Simulation summary

* monoclinic HfO2 (P21/c, #14), Hf-site Ti, net charge 0 e: r²SCAN ⟨q_Bader⟩ over 2 Hf atoms at 3.5 Å from the defect centre 2.65 e, Bader atomic charge at a single Hf site (distance to defect centre: 3.6 Å) 2.65 e, Bader atomic charge at a single O site (distance to defect centre: 3.7 Å) -1.29 e, Bader atomic charge at a single Hf site (distance to defect centre: 3.8 Å) 2.65 e, Bader atomic charge at a single Hf site (distance to defect centre: 3.9 Å) 2.65 e, Bader atomic charge at a single O site (distance to defect centre: 4.4 Å) -1.35 e
* amorphous In-Ga-Zn oxide (In:Ga:Zn = 1:3:6), O atom (bonded to 2 Ga and 1 Zn; 2.98 Å from the defect) at an O vacancy (charge 0; the missing O was bonded to 1 In, 2 Ga and 1 Zn; nearest metals Ga at 1.6 Å, Ga at 1.7 Å, Zn at 1.8 Å, In at 2.8 Å and Ga at 3.2 Å): HSE06 on r2SCAN geometries (remark: such values missed their lab check; a learned potential made the glass) ¹⁷O quadrupolar coupling constant C_Q 4.98 MHz
* Mo (Im-3m, #229), (100) cleavage through a layer of interstitial H, hydrogen sheet concentration 20.14/nm², equivalent to 2 in each primitive planar cell, neutral supercell, split at an interlayer distance of 1.58 Å: r2SCAN+rVV10 on r2SCAN geometries (remark: may depend on the slab's thickness; r2SCAN probably overstates the clean faces' magnetism) segregation energy per H atom from the bulk to the relaxed fracture surface (negative for an embrittler) -0.98 eV, change in relaxed work of separation ΔW_sep/W_sep,0 relative to the pure crystal -41.4 %
* reaction NiCp(NO)(g) + 2 SiH3Cl(g) → NiSi2(s) + 5/2 C2H2(g) + 2 H2(g) + NO(g) + 2 HCl(g): RPBE//rev-vdW-DF2 (remark: this method missed its lab check, putting depositions too far uphill) reaction energy (electronic) 6.25 eV, ΔG_rxn (200 °C, each gas at 1 bar) 2.92 eV, ΔG_rxn (300 °C, each gas at 1 bar) 2.30 eV, ΔG_rxn (400 °C, each gas at 1 bar) 1.67 eV
* gas-phase dissociation SiCpF3 → SiCpF2 + F: B2GP-PLYP-D3(BJ)//ωB97X-D3(BJ) (remark: not checked against measurements) 0 K bond dissociation energy 6.90 eV
* gas-phase dissociative electron attachment e⁻ + Si(NH2)(NMe2)3 → Si(NH2)(NMe2)2⁻ + NMe2: PBE0-D3(BJ)//ωB97X-D3(BJ) (remark: not checked against measurements) thermochemical onset at 0 K 3.17 eV
* N on O's site in amorphous InGaZnO4 of low density (4.75 g/cm³), at an O site originally bonded to Ga at 1.82 Å, In at 2.07 Å, In at 2.17 Å: HSE (remark: a learned potential made the glass; not checked against measurements, and a related check on crystals missed; one site in one model) (+/-) CTL above the VBM 1.67 eV
* W at an Ta site in a-Ir45Ta55, unweighted average over sites: r²SCAN (remark: this method missed its lab check; a learned potential made the glass; only 2 sites gave a value; sites were chosen for an easy hop of the host's atom) vacancy-hop activation energy relative to Ta self-diffusion (migration barrier difference minus binding energy) 1.07 eV
* gallium zinc oxide (amorphous, 2 Ga per 1 Zn), O atom (bonded to 2 Ga and 1 Zn; 3.11 Å from the defect) at an O vacancy holding one H (charge -1; as H on metal; the missing O was bonded to 3 Ga; nearest metals Ga at 1.9 Å, Ga at 1.9 Å, Ga at 2.3 Å, Zn at 3.2 Å and Ga at 3.3 Å): r²SCAN (remark: not checked against measurements; a learned potential made the glass; metals trap two of the electrons, and in HSE06 such forms are almost never as stable as charge +1; without the cell's charged background, about 0.2 eV higher per unit of positive charge; with the core hole its sign may differ) O 1s binding energy shift in the initial-state approximation, relative to the O mean in the pristine film 0.26 eV, initial-state ΔBE(O 1s) vs. the same atom without the defect 0.09 eV
* biaxially strained (−1.5%) clean Si(001)-(2×1), reaction SiH3CH3(g) → SiH2CH3* + H* (dissociative adsorption) at the two atoms of one dimer (bare Si and bare Si), A = 2.29 nm² per surface cell: HSE06-D3(BJ)//r2SCAN+rVV10 (remark: r2SCAN+rVV10 missed its lab check on barriers) activation energy from the adsorbed state 0.33 eV, TS energy vs. separated reactants -0.37 eV, activation energy of the reverse reaction 2.04 eV
* Si3N4(0001) (β phase, NH2: 6.0 nm⁻², NH: 6.0 nm⁻²), O atom (in O2; bonded to O, and to Si of the surface; accepting an H bond from N) of reacted O3 (split into O2 (on Si) and H2NO (with NH2 from the slab, with no bond to the surface)), 0.67 nm⁻² coverage: HSE06 ΔSCF on r2SCAN+rVV10 geometries (remark: not checked against measurements; other products may be lower; less sure, as electrons probably drifted into a level that the hole pulls down) O 1s BE shift (reference: O attached to O in O3 vapor) -5.13 eV
* Ru on Ti's site in amorphous TiN, mean over sites: RPBE on r2SCAN geometries (remark: not checked against measurements; a learned potential made the glass; the electronic state varies in some hops; only 2 sites gave a value; sites were chosen for an easy hop of the host's atom) vacancy-hop activation energy relative to Ti self-diffusion (migration barrier difference minus binding energy) 0.33 eV